{"formula": "amorphous Ga-Zn-O with Ga:Zn = 2:1", "case": "O atom (neighbours Ga at 1.81 Å (which has 4 O), Ga at 1.87 Å (4 O), Ga at 1.92 Å (5 O)), quenched structure 7, no defects", "xc": "r2SCAN ΔSCF", "remark": "not checked against measurements; a learned potential made the glass", "O 1s core-level binding energy shift relative to the O average in the defect-free film [eV]": -0.05}
{"formula": "a 3-atom Bi cluster on bare rutile TiO2(110)", "case": "lowest flat-lying form", "xc": "r2SCAN+rVV10", "remark": "depends on the slab's thickness", "min. d(Bi–Bi), intracluster [angstrom]": 2.91, "closest contact with a surface O atom [angstrom]": 2.22, "cluster charge by Bader (QTAIM) partitioning [e]": 0.88, "net spin magnetization of the cluster by Hirshfeld partitioning [μ_B]": 0.0, "E_adh, frozen free-cluster reference (positive = bound) [eV]": 1.95}
{"formula": "As1 Ga1", "case": "O_As, spin state with total moment 1 μB for defect charge 0 and 0 μB for defect charge -1", "xc": "HSE06 hybrid DFT", "remark": "one charge is never the lowest (negative U); one vibration describes it poorly; such barriers missed their lab check, and real ones can be far lower", "Eb,n (classical, CC diagram, q = 0 before capture) [eV]": 0.03}
{"formula": "H-elimination step cyclo[CCCH2CH2CCHCH2CH]* → cyclo[CCCH2CH2CCCH2CH]* + H* on an Ir(100) slab", "xc": "rev-vdW-DF2", "length of the breaking C-H bond in the transition state [angstrom]": 1.44, "absolute value of the transition-state imaginary frequency, frozen slab [cm-1]": 677, "net Bader charge of the adsorbate at the transition state [e]": -0.59, "ZPE(TS) − ZPE(reactant state) [eV]": -0.12}
{"formula": "am-HfO2 with a surface F concentration of 6.7 at./nm²", "case": "surface Hf atom (bonded to 6 O, and to O of the adsorbate; 3.9 Å below the adsorbate-free surface's top heavy atom) beside intact adsorbed HCOOH, adsorbed at an areal density of 0.84/nm²", "xc": "PBEsol ΔSCF on r2SCAN+rVV10 geometries", "remark": "its lab check passed, but had no case like this; one small patch, and a learned potential made the glass; the surface is metastable, as it has a lower form; at best metastable, as a reacted form is lower; a bond of the surface opens; less sure for a transition metal in a compound", "Hf 4f7/2 binding energy shift relative to the substrate peak [eV]": 0.53}
{"formula": "Au", "sg": "Fm-3m", "case": "Ti migration by the vacancy mechanism, on Au's site, paired with a vacancy of Au", "xc": "optB86b-vdW on r2SCAN geometries", "remark": "the same calculation in r2SCAN missed its lab check on differences between solutes; sensitive to the numerical settings; a moment differs between the k-meshes", "intrinsic diffusion activation energy (equilibrium vacancies) [eV]": 1.81, "activation energy for diffusion with a frozen-in vacancy concentration [eV]": 1.19}
{"formula": "Al2Sc", "sg": "Fd-3m", "case": "free-standing 1.83 nm thick (100) film, 19 atomic layers, both faces Al-terminated, 300 K, current along the more conductive in-plane <110> axis", "xc": "PBEsol on rescaled r2SCAN geometries", "remark": "not checked against measurements", "Sharvin conductance per unit width with EF shifted by -0.2 eV [G₀/nm]": 9.65, "Sharvin conductance per unit width with EF shifted by -0.1 eV [G₀/nm]": 9.27, "Sharvin conductance per unit width with EF shifted by +0.1 eV [G₀/nm]": 8.15, "Sharvin conductance per unit width with EF shifted by +0.2 eV [G₀/nm]": 8.05}
{"formula": "the aqueous equilibrium [Cd(C3H2O4)(H2O)6] ⇌ [Cd(C3H2O4)(OH)(H2O)3]⁻ + 2 H2O + H⁺", "case": "ligand, in any protonation state: malonate", "xc": "PBE0-D3(BJ)/SMD//B3LYP-D4 with no outer waters and a literature proton hydration energy", "remark": "the same calculation in ωB97M-V/SMD missed its lab check; the method's mean absolute error on like measurements is 4.1 log units", "ionisation constant pKa at 25 °C": 10.4}
{"formula": "amorphous oxide with a metal composition of In:Ga:Zn = 3:2:1", "case": "O atom (neighbours Zn at 2.08 Å (which has 4 O), In at 2.15 Å (6 O), In at 2.18 Å (6 O), In at 2.23 Å (6 O); 2.7 Å from the defect) at an O vacancy (charge +2; the missing O was bonded to 1 Ga and 3 Zn; nearest metals Zn at 2.4 Å, Zn at 2.5 Å, Zn at 2.6 Å, Ga at 2.7 Å and In at 3.1 Å), convolved with a 1 eV broadening function, energies calibrated on the observed peak of ZnO", "xc": "r2SCAN with a full core hole", "remark": "not checked against measurements; a learned potential made the glass", "σ_peak (O K-edge absorption, 1st of 3 peaks) [Mb]": 1.23, "σ_peak (O K-edge, 2nd of 3 peaks) [Mb]": 0.64, "photoabsorption cross-section σ at the 3rd of 3 O K-edge peaks [Mb]": 0.67}
{"formula": "2×1 reconstructed Si0.5Ge0.5(100) surface, each dimer atom bearing one H, with O added at a density of 13.1 per square nanometre", "case": "recoil ejection of Si(OH)2 from the surface, 1.22 nm² cell, 0 K, initial velocity along the outward normal given to the whole Si(OH)2 unit, which is anchored by 2 Si-O bonds and whose Si sits 1.80 Å below the top atom", "xc": "HSE06 on r2SCAN geometries", "remark": "not checked against measurements", "energy to remove a neutral Si(OH)2 fragment to infinity without any relaxation [eV]": 9.85}
{"formula": "Al3Sc", "sg": "Pm-3m", "case": "L12 structure, under a constant hydrostatic pressure of 4 GPa, in tension along [111], other stresses relaxed, stress and strain counted from the hydrostatic state", "xc": "r2SCAN meta-GGA", "remark": "past the first instability in r2SCAN", "minimum acoustic wave modulus ρv_min² (17.5% strain in tension) [GPa]": 8.2}
{"formula": "wurtzite GaN", "sg": "P63mc", "case": "Si on Ga's site next to Zn on Ga's site, charge 0, C1 symmetry, atom: the defect's Si, with 4 N as neighbours", "xc": "r2SCAN meta-GGA", "largest eigenvalue of the on-site force-constant matrix (all other atoms held fixed) [eV/Å²]": 33.1, "middle eigenvalue of the on-site force-constant matrix with all other atoms held fixed [eV/Å²]": 28.9, "smallest eigenvalue of the on-site force-constant matrix with all other atoms held fixed [eV/Å²]": 27.9}